First-principles data

According to mBEEF, the (1 0 0) facet of TaSiP (P4/nmm, no. 129) (film 5.1 angstroms in thickness) has an electron work function of 4.94 eV.

According to r²SCAN+rVV10, Ge2TeSe2S4 (C2/m) has a ΔH_f of -0.15 eV atom⁻¹.

According to DFT (LDA), CrCu2S4 (P-42m, no. 111) (remark: doubtful: it includes the strain energy of another functional's geometry) has a ΔH_f of -0.42 eV atom⁻¹.

At the DFT-PBEsol level, the (0 1 0) facet of Sc4BBr3Cl2 (C2/m, no. 12) (film 7.2 angstroms in thickness) shows an electron work function of 2.91 eV.

At the DFT-r2SCAN level, a neutral W-on-Ta antisite in TaW2Mo3 (P4/mmm) (24-atom cell, from the pure elements) shows an energy of formation of 0.51 eV.

According to DFT-PBEsol, the (1 1 0) facet of CoRuBaO5 (C2/c, no. 15) (film 10.4 angstroms in thickness) (remark: doubtful) has an electron work function of 3.84 eV.

At the DFT-HSE06 level, an antimony substitutional on tin in a sheet of Sn2NbS6 (1/8 substitution) (remark: doubtful) shows an electron work function of 6.09 eV.

At the HSEsol level, a tin substitutional on germanium in Cu2GeS3 (copper germanium sulphide) (Imm2, no. 44) (1/5 substitution) shows a density of states within about 0.4 eV of the Fermi energy of 0.016 states/eV per atom.

According to r²SCAN+rVV10, a free-standing 2D crystal of Bi2NiF8 (C2/m, no. 12) (layer count 1) (remark: not the ground state) has a mean nearest-neighbour distance of 2.150 Å, a vertical height h between the lowest and highest atoms of 2.798 Å, a lattice constant a of 3.477 Å and a lattice parameter b of 19.23 Å.

According to r²SCAN+D3(BJ), a sheet of InAt3 (C2/m) (1 layer) has a directionally averaged hole effective mass (harmonic mean) of 0.499 m₀.

According to r²SCAN+D3(BJ), neutral antisite indium on the barium sublattice in InBaP (P4/nmm, no. 129) (24-atom simulation cell, with respect to the elemental phases) (remark: doubtful: it includes the strain energy of another functional's geometry) has an energy of formation of 3.31 eV.

At the DFT-r2SCAN level, a (100) surface slab of Al2Mo2Ti (slab thickness of about 10 Å, indexed in the ordered cell, Al atoms nearest the surface replaced with Pt) shows a density of states within about 0.2 eV of the Fermi energy of 0.865 states/eV per atom.

According to HISS, the (101) surface of V5Cr4Ni (P4/mmm) (5.7 Å film) has a calculated band gap of 0.00 eV.

At the DFT-PBEsol level, the (1 0 0) facet of Pb3O4 (trilead tetraoxide) (Pbam, no. 55) (film 13.6 angstroms in thickness) shows a valence band maximum below the vacuum level of 6.05 eV.

At the DFT (LDA) level, ZnCd5S5Te (Cm, no. 8) (remark: doubtful: it includes the strain energy of another functional's geometry) shows a ΔH_f of -0.61 eV atom⁻¹.

At the HISS level, the (0 0 1) facet of PtCo5Mn6 (Immm, no. 71) (film 18.2 angstroms in thickness) (remark: doubtful: the cells may be in different spin or electronic states, so their differences needn't come from the stated change) shows an electron work function of 4.11 eV.